First-principles data

[r2SCAN] K₂O₁₂PaTe₃ [No. 166]: theoretical energy gap including spin-orbit interaction = 0.00 eV
[r²SCAN+rVV10] Sr8Bi2Sb3 [Cmmm]: theoretical energy gap including spin-orbit interaction = 0.00 eV
[r²SCAN+rVV10] Cu2TeBr [P4mm]: theoretical energy gap including spin-orbit interaction = 0.00 eV
[r2SCAN] Au₃Mg₂Ti [No. 123]: theoretical energy gap including spin-orbit interaction = 0.00 eV
[r2SCAN] Ti4InSn [C2/m]: theoretical energy gap including spin-orbit interaction = 0.00 eV
[r2SCAN] Hf2Zr13 [P-1]: theoretical energy gap including spin-orbit interaction = 0.00 eV
[r2SCAN] RuTaTi₄ [No. 12]: theoretical energy gap including spin-orbit interaction = 0.00 eV
[r²SCAN+rVV10] Mo₂Se₂TaTe₄ [No. 160]: theoretical energy gap including spin-orbit interaction = 0.00 eV
[r²SCAN+rVV10] GaLa₄Se₂Te [No. 10]: theoretical energy gap including spin-orbit interaction = 0.00 eV
[r²SCAN+rVV10] As₂BiLa₄P [No. 10]: theoretical energy gap including spin-orbit interaction = 0.00 eV
[r²SCAN+rVV10] K₈O₆Pa [No. 148]: theoretical energy gap including spin-orbit interaction = 0.00 eV
[r2SCAN] AlFeIrRh [No. 216]: theoretical energy gap including spin-orbit interaction = 0.00 eV
[r2SCAN] Pr2WC2 [P42/mnm] (remark: 4f levels left out): theoretical energy gap including spin-orbit interaction = 0.00 eV
[HSE06] GeSn [No. 216]: theoretical energy gap including spin-orbit interaction = 0.00 eV
[r2SCAN] Pt6Ag5 [C2/m]: theoretical energy gap including spin-orbit interaction = 0.00 eV
[r2SCAN] Ac₂AgO₄ [No. 139]: theoretical energy gap including spin-orbit interaction = 0.00 eV
[HSE06] Li₄Mn₃O₈Sn [No. 12]: theoretical energy gap including spin-orbit interaction = 2.10 eV
[r2SCAN] Ir₃Si₄Y₂ [No. 64]: theoretical energy gap including spin-orbit interaction = 0.00 eV
[r2SCAN] Li₄PbSnSr₂ [No. 25]: theoretical energy gap including spin-orbit interaction = 0.00 eV
[r²SCAN+rVV10] Br₁₂NaPu₅ [No. 12]: theoretical energy gap including spin-orbit interaction = 0.00 eV
[HSE06] HgPb₄Se₅ [No. 139]: theoretical energy gap including spin-orbit interaction = 0.00 eV
[r2SCAN] Si₂TaZr₂ [No. 127]: theoretical energy gap including spin-orbit interaction = 0.00 eV
[HSE06] PbRb₄S₁₂U₃ [No. 229]: theoretical energy gap including spin-orbit interaction = 0.83 eV
[r2SCAN] Ca₃Ni₂Sn₇ [No. 65]: theoretical energy gap including spin-orbit interaction = 0.00 eV